First-principles data

At the r²SCAN level, KC3H (space group Imma) shows a density ρ of 1.82 g/cm3, an energy above the convex hull of competing phases of 196 meV/atom, a cohesive energy of 5.14 eV per atom and a DOS(E_F) of 0.07 per eV per atom.
At the r2SCAN+rVV10 level, Zr2As (space group Pnnm) (no spin) shows a density ρ of 7.01 g/cm3, a cohesive energy of 6.08 eV per atom and a DOS(E_F) of 0.558 per eV per atom.
According to r²SCAN, MgTa6O16 (space group Pmm2) has a density ρ of 8.54 g/cm3 and a cohesive energy of 7.19 eV per atom.
According to r²SCAN, calcium ferrite-type TiCrNaO₄ has a density ρ of 4.37 g/cm3 and a cohesive energy of 5.70 eV per atom.